a-InGaZnO₄ at a low density of 5.53 g/cm³, O atom (bonded to 2 Ga and 1 Zn; 3.93 Å from the defect) at interstitial H (charge -1; as a hydroxyl; nearest metals Ga at 2.4 Å, In at 2.6 Å, In at 2.8 Å, Ga at 2.8 Å and In at 2.8 Å) | DFT-r2SCAN (remark: such values missed their lab check; a learned potential made the glass; the structure isn't a minimum in HSE06; metals trap two of the electrons, and in HSE06 such forms are almost never as stable as charge +1; includes a lasting rearrangement of the glass) | ¹⁷O quadrupolar coupling constant C_Q 5.02 MHz | EFG asymmetry parameter η 0.57
amorphous indium gallium zinc oxide with an atomic ratio of In:Ga:Zn = 4:1:1, O atom (bonded to 3 In; 3.13 Å from the defect) at an O vacancy holding two H (charge 0; as two H on metals; the missing O was bonded to 3 In and 1 Ga; nearest metals In at 2.2 Å, In at 2.2 Å, In at 2.2 Å, Ga at 2.3 Å and In at 3.1 Å) | LAK on r2SCAN geometries (remark: such values missed their lab check; a learned potential made the glass) | ¹⁷O quadrupolar coupling constant C_Q 5.16 MHz
amorphous In-Ga-Zn oxide (In:Ga:Zn = 2:1:1), O atom (bonded to 2 In and 1 Ga; 3.67 Å from the defect) at an O vacancy holding one H (charge +1; as H on metal; the missing O was bonded to 3 In and 1 Zn; nearest metals In at 1.9 Å, In at 2.5 Å, Zn at 2.6 Å, In at 2.7 Å and In at 3.3 Å) | DFT-r2SCAN (remark: such values missed their lab check; a learned potential made the glass; includes a lasting rearrangement of the glass) | ¹⁷O quadrupolar coupling constant C_Q 4.84 MHz | EFG asymmetry parameter η 0.78
amorphous In-Ga-Zn oxide (In:Ga:Zn = 1:1:2), O atom (bonded to 1 In and 2 Ga; 3.20 Å from the defect) at an O vacancy (charge 0; the missing O was bonded to 1 In, 1 Ga and 2 Zn; nearest metals Zn at 1.8 Å, Ga at 2.1 Å, In at 2.5 Å, Zn at 2.6 Å and Zn at 2.9 Å) | DFT-r2SCAN (remark: such values missed their lab check; a learned potential made the glass) | ¹⁷O quadrupolar coupling constant C_Q 4.45 MHz | EFG asymmetry parameter η 0.07